## NaMnAs (P4/nmm), substrate: InP(001)
r²SCAN+rVV10 results
in-plane strain for the best simple epitaxial match to (001)-oriented InP: 0.2 %
ε_misfit on InP(001) (best match with symmetry retained): 0.2 %
in-plane strain for the best simple symmetry-conserving match to (001)-oriented InP: 0.2 %
MCIA on InP(001) (mismatch ≤ 2%): 17 Å²